First-principles data

Q: What does HISS give for an ultrathin sheet of NbS4Se2Sn2 (C2/m) (1L) (remark: doubtful)?
A: The E_vac − EF is 5.75 eV.

Q: What does rev-vdW-DF2 give for Pt substituting for Zr in rock-salt ZrN (Fm-3m) (1 in 27)?
A: The N(E) within ~0.4 eV of EF is 0.292 states/eV per atom.

Q: What does PBEsol+DMFT give for the Si_Ge defect in Cu4Ge2Mn3 (P-62m) (1 in every 6 substituted)?
A: The largest local d moment surviving at long times in the paramagnet is 2.942 μB and the max. instantaneous d moment is 3.225 μB.

Q: What does HSE06 hybrid DFT give for the (100) surface of La2RhAl4Ge2 (I4/mmm) (4.3 Å film)?
A: The E_vac − EF is 3.59 eV.

Q: What does optB88-vdW give for Lu substituting for La in LaCo2 (P6/mmm) (1 in 8)?
A: The N(E) within ~0.4 eV of EF is 1.077 states/eV per atom, the spin polarization ratio near the Fermi energy is -48.40 %, the total magnetization of the cell is 10.06 μB and the largest local spin magnetic moment μ_spin is 0.708 μB.

Q: What does GGA-PBEsol give for the Pb_Sc defect in AlO6ScY2 (R-3) (1 in every 4 substituted)?
A: The substitutional energy is 8.62 eV.

Q: What does r2SCAN meta-GGA give for the Vac_Te^{0} defect (site 2 of 8) in MoTe8VW2 (P3m1) (vs. pure elements, 36 atoms/cell) (remark: doubtful: it includes the strain energy of another functional's geometry)?
A: The E_form is 0.15 eV.

Experiment gives undoped GeO2 (amorphous) an optical gap of 5.6 eV (absorption edge, fused glass).
Q: What does GW (G₀W₀@r²SCAN) give for the V_Ge^{0} defect in cristobalite-type GeO2 (P41212) (24 atoms per supercell)?
A: The calculated largest eigenvalue gap in the neighborhood of the Fermi level is 3.484 eV and the calculated HOMO-LUMO energy gap ΔEHL is 3.484 eV.

Task: estimate the HSE06 hybrid DFT result for Mg5O6Zn (P4/mmm).
Answer: lattice parameter along the a axis 2.981 angstrom and c lattice constant 12.64 angstrom

Task: estimate the PET-OMAD-S (machine-learned potential) result for NbSeSi (P4/nmm) (remark: doubtful: it includes the strain energy of another functional's geometry).
Answer: heat of formation -0.78 eV per atom

Task: estimate the GGA-PBEsol result for Sc substituting for Zr in Zr2Co (I4/mcm) (1 in 16).
Answer: N(E) within ~0.4 eV of EF 1.162 states/eV per atom

Task: estimate the r2SCAN meta-GGA result for PtS (P42/m).
Answer: lattice parameter along the a axis 6.450 angstrom and c lattice constant 6.617 angstrom